Computed values

1. a-InGaZnO4 (low density, 4.75 g/cc), Zn atom (bonded to 4 O; 3.58 Å from the defect) (the lower in shift of 2 such) at interstitial H (charge -1; as H on metal; nearest metals Ga at 1.7 Å, In at 2.0 Å, In at 2.4 Å, In at 3.2 Å and Ga at 3.4 Å): DFT (r2SCAN) (remark: not checked against measurements; a learned potential made the glass; usually not the lowest form at this charge; without the cell's charged background, about 0.2 eV higher per unit of positive charge; with the core hole its sign may differ) initial-state contribution to the Zn 1s binding energy shift from the average over Zn atoms in the defect-free film -0.06 eV, initial-state contribution to the Zn 1s binding energy shift, referenced to the same atom with no defect present -0.20 eV
2. Ge dopant on the Al sublattice at the (21-30)-plane 180° domain wall in wurtzite AlN, IDB*-type boundary kinked every 2½ cells, advancing by displacement of its kinks, defect in the +1 charge state, 82 Å² of wall per defect: LDA on r2SCAN+rVV10 geometries (remark: not checked against measurements; uncorrected for its images' field, which can attract the wall) binding energy between defect and domain wall, E_b > 0 for attraction 0.009 eV, absolute domain-to-domain energy difference of the defect 0.000 eV
3. bare molybdenum(110), reaction [C4H9S]* + MoO2(acac)2 → acac* + [C4H9S]MoO2(acac) (MoO2(acac)2 = bis(acetylacetonato)dioxomolybdenum) at a full inhibitor layer of butanethiol (bound by BuSH → C4H9S* + ½ H2; 5.9 per nm²), less one molecule per cell,, 1.54 nm² periodic slab model: rev-vdW-DF2//r2SCAN+rVV10 (remark: not checked against measurements; the separated products may be too high) overall reaction energy, separated reactants to separated products 1.31 eV
4. gaseous Al(SH), name: (sulfanyl)aluminium: ωB97M-V//ωB97X-D3(BJ) (remark: not checked against measurements) vertical ionization energy 8.58 eV, adiabatic ionization energy 8.56 eV, EA_vert 0.07 eV
5. CH3NHCH2(ads) on Ru(0001): rev-vdW-DF2 adsorbate net charge from Bader charge analysis -0.15 e, adsorption-induced work function change at a coverage of one adsorbate per 1.02 nm² -0.98 eV, highest harmonic vibrational frequency of the adsorbate 3327 cm⁻¹
6. reaction in water in which H2SO5 oxidizes the Si–H bond of Si(SiH3)3–H (a molecular model of silicon), extra explicit H2O: 3, etchant: 1 M and preassociated, oxidation: single-step: r2SCAN-D4/SMD//B3LYP-D4 (remark: this method missed its lab check; the change with temperature is unreliable; B3LYP-D4 and ωB97M-V disagree, so the saddle may be misplaced) log10 of the reaction rate per bond in 1/s from the Eyring equation at 80 °C with the preassociated etchant complex at 1 M 0.3, log10 of the reaction rate per bond in 1/s from the Eyring equation at 130 °C with the preassociated etchant complex at 1 M 0.8
7. TiN(100) (clean surface), reaction TiCl4 → TiCl3* + Cl* at a full inhibitor layer of butanethiol (bound by BuSH → C4H9S* + ½ H2; 5.6 per nm²), 1.78 nm² periodic slab model: optB88-vdW//r2SCAN+rVV10 (remark: not checked against measurements; other bonds change too; the inhibitors move aside, over an unknown barrier; the reference layer relaxed to a lower form) ΔE_r for forming the adsorbed products from the non-interacting reactants 0.93 eV
8. planar-constrained layered hexagonal phase of AlN with 8.33% of the cations replaced by Mg and 8.33% of the anions by O, no applied stress, one SQS realization with cell contents Al44Mg4N44O4: r2SCAN+rVV10 (remark: not checked against measurements) ΔE vs. wurtzite (B4) 179.3 meV per formula unit
9. bare Si(100) slab with p(2×2) dimer buckling, C atom (bonded to 2 H, C and Al; C-C 1.53 Å, C-Al 1.99 Å; one of 2 alike) of intact adsorbed AlEt3, surface coverage 0.85 nm⁻²: HSE06 ΔSCF on r2SCAN+rVV10 geometries (remark: its lab check passed, but had no case like this; at best metastable, as a reacted form is lower) carbon 1s ionisation energy referred to the adsorbate-free surface's vacuum level after calibration against a single measured line 287.90 eV
10. SiO2(101) (α-cristobalite, 4.9 single silanols/nm²), reaction O-H* + GeMe4 → O-GeMe3* + CH4 (first ligand exchange), computational cell spanning 1.63 nm^2: HSE06-D3(BJ)//r2SCAN+rVV10 (remark: not checked against measurements) E(pre-reaction complex) − E(surface) − E(gas-phase reactant) -0.51 eV, overall reaction energy ΔE (isolated reactants → isolated products) -1.17 eV, energy of reaction with all products still adsorbed, relative to the isolated reactants -1.35 eV, gaseous product desorption energy 0.17 eV
11. cleavage of fluorine from surface-bound SiHF3, with SiHF2 and F both staying adsorbed, on Mo3Si(110) terminated by silicon: rev-vdW-DF2 transition-state Si–F bond length for the bond being broken 2.63 Å, ν_imag of the transition state (magnitude, slab frozen) 54 cm⁻¹, net QTAIM charge on the adsorbate in the transition state -1.03 e, ZPE correction to the forward barrier -0.04 eV
12. SiH2I adsorbed on Si-terminated hexagonal MoSi2(10-11): rev-vdW-DF2 (remark: the surface itself rearranges; some starts fell apart, so it may be short-lived) adsorbate net charge from Bader charge analysis -0.25 e, adsorption-induced work function change at a coverage of one adsorbate per 1.07 nm² -0.17 eV, highest harmonic vibrational frequency of the adsorbate 2138 cm⁻¹
13. amorphous TiSi2O6, reaction Ti-O + H2O → Ti-OH + H-O of one molecule with one Ti-O bond, at one 1.75 Å bond picked for a low transition state, with the attacked Ti bonded to 4 O, and the leaving O to 2 Ti at an angle of 99° to the bond: r2SCAN on r2SCAN+rVV10 geometries (remark: barely checked against measurements; a learned potential made the glass; other bonds change too; probably about 0.2 eV too low, to judge by coupled cluster on molecules; the search is unsure in glasses with a metal; the attacked bond doesn't fully break) barrier to reaction from the molecule's energetically most favourable state beside the bond 0.99 eV
14. slab model of the orthorhombic Pca21 HfO2 (001) surface (free-standing, 6 cation layers), polar c axis, +1.5% in-plane biaxial strain, 1 OH⁻ on the P+ face and 1 H⁺ on the P− face per 27 Å²: PBEsol on r2SCAN+rVV10 geometries (remark: not checked against measurements) surface energy γ (mean of both faces, relative to the equally strained crystal and free H2O at 0 K) 1.25 J/m², energy relative to the bulk monoclinic (P21/c) phase without strain and free H2O at 0 K 430.6 meV per cation, relative energy of the identically strained bulk counterpart (unstrained monoclinic P21/c bulk taken as zero) 80.7 meV per cation
15. zinc selenide (ZnSe) in F-43m, Hg_Zn at the (111) CTB, rotational twin, defect charge q = 0: DFT (r2SCAN) (remark: not checked against measurements) segregation energy at the site closest to the fault plane (negative = bound) -0.014 eV, Δγ per 1% of sites (dilute random solution estimate) 0.0 mJ/m²
16. gaseous OsMe2, name: dimethylosmium: ωB97X-D3(BJ) vibrational zero-point energy 1.890 eV
17. β-Si3N4 in P63/m, C on Si's site next to a vacancy of N, in its lowest form at each charge: DFT (r2SCAN) (remark: not checked against measurements) relaxation volume for q = +3, E_F at the VBM -1.8 Å³, charge-state +3 relaxation volume, Fermi level pinned to the conduction band edge 5.2 Å³, change in formation energy per unit tensile biaxial strain in the (001) plane for charge state +3 with the Fermi level at the valence band maximum -185 meV/%, dE_f/dε for uniaxial stress ∥ [100] (ε > 0 in tension, q = +3, E_F = E_VBM, min. over orientations) -97 meV/%, maximum strain derivative of the defect formation energy over orientations, uniaxial tension along [100], charge state +3, Fermi level at the VBM 28 meV/%
18. dissociative ionization of gaseous CoF2(NH2) by electron impact to give CoF2 + NH2⁺ + 2 e⁻: CCSD(T)//ωB97X-D3(BJ) (remark: not checked against measurements) thermochemical threshold E_th(0 K) 12.84 eV
19. formation of the Os(OH)3⁺/OH⁻ ion pair in electron collisions with free Os(OH)4 molecules: ωB97M-V//ωB97X-D3(BJ) (remark: not checked against measurements; a ground state's spin is unsure) thermochemical threshold E_th(0 K) 9.27 eV
20. AlIr in Pm-3m, free-standing [100] NW (diameter 1.47 nm), 38 atoms per unit cell, composition Al19Ir19, T = 300 K, transport along the wire axis: PBEsol + non-self-consistent spin-orbit coupling on rescaled r2SCAN geometries (remark: not checked against measurements) ballistic conductance G_b 15.7 G₀, Sharvin conductance per unit cross section G_Sh/A 0.716 ×10¹⁵ S/m², ballistic conductance per unit area relative to bulk 2.20, conductivity ratio σ/σ_bulk assuming equal, constant relaxation times 1.74
21. the gas-phase dissociative ionization e⁻ + Mo(NtBu)2(NH2)2 → Mo(NtBu)(NH2)2⁺ + NtBu + 2 e⁻: ωB97M-V//ωB97X-D3(BJ) (remark: not checked against measurements) thermochemical threshold E_th(0 K) 10.86 eV
22. SiO2 layer on Si0.75Ge0.25(001) strained to match silicon in-plane, Si dangling bond (backed by two Si and one Ge, a model of the Pb1 centre) near the interface, 1.0 Å deep in Si0.75Ge0.25, measured from interface 1: HISS (remark: one site in one model; shallow levels aren't counted) q(E_F = E_VBM), Si0.75Ge0.25 0.00 e, equilibrium charge state with E_F at the conduction band edge of Si0.75Ge0.25 -1 e
23. gaseous SF4Cl, name: chlorotetrafluorosulfur: CCSD(T)//ωB97X-D3(BJ) adiabatic ionization energy 9.24 eV, adiabatic electron affinity (AEA) 4.33 eV
24. TiB2 in P6/mmm, O trapped at a vacancy of B, O next to 1 B, including the vacancy's formation, O taken from O2 gas, removed B referred to the pure element: RPBE on rescaled r2SCAN geometries (remark: not checked against measurements) dissolution energy neglecting zero-point vibrations 2.72 eV, dissolution energy with r2SCAN zero-point correction 2.77 eV